Calculated properties

LaMg₃As₃ (P6₃/mmc) by r2SCAN+rVV10 → distance to the next valence band 0.00 eV
C₃H₆BiN₉O (P2₁/c) by r2SCAN+rVV10 → elastic constant (C44) 14.3 GPa, elastic constant (C55) 6.2 GPa, elastic constant (C66) 9.1 GPa, elastic constant (C15) -1.3 GPa, elastic constant (C25) -0.7 GPa, elastic constant (C35) 3.5 GPa
Fe₁₃Ti₇O₃₀ (P1) by r2SCAN+U → hole mass (at 4° from b) 19 m_e
Ca₃PtAg₂ (Cmmm) by r2SCAN → absorption of a small sphere in water (400 to 700 nm) 39 μm²/μm³, absorption of a small sphere in water (700 to 1350 nm) 6.6 μm²/μm³
La₆Ge₂SiTe₃ (C2/m) by r2SCAN+rVV10 → field gradient Vzz (Ge) 1.05 ×10²¹ V/m², field gradient's asymmetry (Ge) 0.10, quadrupole coupling size (Ge) 4.99 MHz, highest NQR line (Ge) 0.831 MHz, field gradient Vzz (Si) 0.42 ×10²¹ V/m², field gradient's asymmetry (Si) 0.23
YbAg₂Se₂ (P3̄m1) by r2SCAN → permittivity at 633 nm (ε1) 7.1, permittivity at 633 nm (ε2) 2.0
NiRuAl2 (P4/mmm) by r2SCAN → mean Bader charge (Ni) -1.32 e, mean Bader charge (Ru) -2.73 e, mean Bader charge (Al) 2.03 e
BaMn2Al9 (P6/mmm) by r2SCAN → reflectance (450 nm) 52 %, reflectance (550 nm) 54 %, reflectance (633 nm) 56 %, reflectance (650 nm) 56 %